First-principles data

rearranged form of bare monoclinic HfO2(001), then modified (O replaced by S: 11.4 per nm²), recoil ejection of HfS from the surface, kick along the outward normal to the group HfS as a whole with ligands that it shared with its neighbours, which has 2 Hf-O, 4 Hf-S and 2 S-Hf bonds to the surface and whose Hf lies 1.36 Å below the highest atom, 1.06 nm² cell at 0 K, one trajectory after a recoil of 19.54 eV
functional: r²SCAN molecular dynamics
kinetic energy of the HfS centre-of-mass motion normal to the surface after 106.32 fs: 7.12 eV
kinetic energy of the HfS centre-of-mass motion normal to the surface after 127.17 fs: 5.31 eV
kinetic energy of the HfS centre-of-mass motion normal to the surface after 151.03 fs: 3.92 eV
kinetic energy of the HfS centre-of-mass motion normal to the surface after 178.03 fs: 2.86 eV
kinetic energy of the HfS centre-of-mass motion normal to the surface after 211.03 fs: 1.94 eV
kinetic energy of the HfS centre-of-mass motion normal to the surface after 253.03 fs: 1.35 eV

non-crystalline Ga2O3, O atom (of a hydroxyl; neighbours Ga at 1.82 Å (which has 4 O), Ga at 2.04 Å (4 O); H at 0.979 Å; 0.98 Å from the defect) at interstitial H (charge -1; as a hydroxyl; nearest metals Ga at 2.4 Å, Ga at 2.6 Å, Ga at 3.0 Å, Ga at 3.4 Å and Ga at 3.4 Å)
functional: HSE06 on r²SCAN geometries
remark: such values missed their lab check; a learned potential made the glass; metals trap two of the electrons; includes a lasting rearrangement of the glass; the sign means little, as η is near 1
NQCC C_Q for ¹⁷O: 7.55 MHz
quadrupolar asymmetry parameter ηQ: 0.89

W/o-Hf0.5Zr0.5O2/W stack in short circuit ((001)-oriented Pca2_1 film, (110)-oriented metal), 8 cation planes thick, ordered alloy, bcc W strained to fit the film, abrupt single-domain model, polarization counted from cubic fluorite, with Mg in place of all the outermost cations and 1 O removed for each outermost cation at its top interface, polarized toward the top interface
functional: PBEsol on r²SCAN+rVV10 geometries
remark: not checked against measurements; the film became distorted at an interface
out-of-plane internal field E_int in the film (positive if parallel to the polarization): 4.1 MV/cm

the reaction CCCHCO* → CHCC* + CO* on Rh(100)
functional: harmonic transition-state theory on RPBE//rev-vdW-DF2
log10 k_fwd (s⁻¹) at 200 °C: 8.0
log10 k_fwd (s⁻¹) at 300 °C: 8.9
log10 k_fwd (s⁻¹) at 400 °C: 9.5
log₁₀(k_−1/s⁻¹), reverse step, per site with θ = 1 for each reacting adsorbate, T = 300 °C: 4.0